DFT results

We ran r2SCAN meta-GGA on CaLiH₃ (space group #62) and found that its magnetization M is 0.0 Bohr magnetons per atom. We ran r2SCAN meta-GGA on Sm6OsO12 (space group R-3) (remark: 4f moments left out; the magnetic order is undecided) and found that its magnetization M is 0.1 Bohr magnetons per atom. When Pb₂Pt₃Sb (space group #63) is calculated with r2SCAN meta-GGA, the magnetization M is 0.0 Bohr magnetons per atom. We ran HSE06 hybrid DFT on 2H β-CuSCN and found that its magnetization M is 0.0 Bohr magnetons per atom. When OsSn₃NaF₃ (space group #160) is calculated with r2SCAN meta-GGA, the magnetization M is 0.0 Bohr magnetons per atom. We ran r2SCAN+rVV10 on In₂ZnMg (space group #123) and found that its magnetization M is 0.0 Bohr magnetons per atom. When NaCaN4 (space group P4/mmm) is calculated with DFT (PBEsol), the magnetization M is 0.0 Bohr magnetons per atom. When KTe2O6 (space group R-3m) is calculated with r2SCAN meta-GGA, the magnetization M is 0.0 Bohr magnetons per atom. We ran r2SCAN meta-GGA on C14 Laves phase DyMg2 (space group P63/mmc) (remark: 4f moments left out) and found that its magnetization M is 0.0 Bohr magnetons per atom. When Nb₂Ti₂Ba₃KO₁₂ (space group #115) is calculated with r2SCAN meta-GGA, the magnetization M is 0.0 Bohr magnetons per atom. We ran HSE06 hybrid DFT on In8Sn2O15 (space group C2/c) and found that its magnetization M is 0.0 Bohr magnetons per atom. We ran r2SCAN meta-GGA on Na3Li3As2 (space group P21/m) and found that its magnetization M is 0.0 Bohr magnetons per atom. We ran r2SCAN+rVV10 on Hf₄GeN₃ (space group #194) and found that its magnetization M is 0.0 Bohr magnetons per atom. We ran HSE06 hybrid DFT on γ-LiBO₂ and found that its magnetization M is 0.0 Bohr magnetons per atom. When Ga₂PtIr₂TaHf₂Li₃Si (space group #8) is calculated with r2SCAN meta-GGA, the magnetization M is 0.0 Bohr magnetons per atom. We ran r2SCAN meta-GGA on CaSi₂B₂O₈ (space group #2) and found that its magnetization M is 0.0 Bohr magnetons per atom. When B₇O₃N₅ (space group #160) is calculated with r2SCAN meta-GGA, the magnetization M is 0.0 Bohr magnetons per atom. When As₂Se₃ (space group #166) is calculated with HSE06+D3, the magnetization M is 0.0 Bohr magnetons per atom. When MoWSe₂S₂ (space group #26) is calculated with r2SCAN+rVV10, the magnetization M is 0.0 Bohr magnetons per atom. When InPSe2S2 (space group P1) is calculated with r2SCAN+rVV10, the magnetization M is 0.0 Bohr magnetons per atom. We ran r2SCAN+rVV10 on OsRh3In4 (space group Im-3m) and found that its magnetization M is 0.0 Bohr magnetons per atom. When Al₃Co₁₀B₈ (space group #71) is calculated with r2SCAN meta-GGA, the magnetization M is 0.0 Bohr magnetons per atom. We ran r2SCAN+rVV10 on ZnCd₂Hg₃P₁₂ (space group #20) and found that its magnetization M is 0.0 Bohr magnetons per atom. When ZnCuAsO₄ (space group #146) is calculated with r2SCAN+U, the magnetization M is 0.0 Bohr magnetons per atom.